Calculated properties

1. GaAlP2 [Pmm2]: PET-MAD-S 1.6 (machine-learned potential) heat of formation -0.6 eV per atom
2. copper selenophosphate [No. 121]: optPBE-vdW heat of formation -0.1 eV per atom
3. SrSO4 [I41/amd]: LDA heat of formation -2.6 eV per atom; vs measured: SrSO4 (Pnma): formation enthalpy -1453.1 kJ/mol (298 K)
4. AuMg<sub>3</sub>Ca<sub>2</sub> [No. 166]: r2SCAN heat of formation -0.3 eV per atom
5. TiRuIr6 [P4/mmm]: AM05 heat of formation -0.3 eV per atom
6. Mg5PdGa [P4/mmm]: BLYP heat of formation -0.4 eV per atom
7. La<sub>6</sub>As<sub>2</sub>SbBi<sub>3</sub> [No. 12]: HSE06 heat of formation -1.5 eV per atom
8. CuCaF<sub>6</sub> [No. 148]: MS1 (remark: doubtful: it includes the strain energy of another functional's geometry) heat of formation -2.1 eV per atom
9. MoWTaN<sub>3</sub> [No. 146]: r2SCAN heat of formation -0.6 eV per atom
10. PtLaAsO<sub>6</sub> [No. 149]: r2SCAN heat of formation -1.9 eV per atom
11. CuCNO [No. 186]: r²SCAN+D3(BJ) heat of formation -0.2 eV per atom
12. Sc<sub>2</sub>Mg<sub>2</sub>N<sub>2</sub>SO [No. 139]: PBEsol heat of formation -1.8 eV per atom
13. Al2Ga2PAs3 [Pmm2]: HSE06 heat of formation -0.6 eV per atom
14. Au<sub>2</sub>CaSiSTe<sub>3</sub> [No. 8]: AM05 heat of formation -0.4 eV per atom
15. PdCoHf<sub>4</sub> [No. 123]: MACE-MPA-0 (machine-learned potential) heat of formation -0.4 eV per atom
16. CaP<sub>4</sub> [No. 14]: PBEsol heat of formation -0.5 eV per atom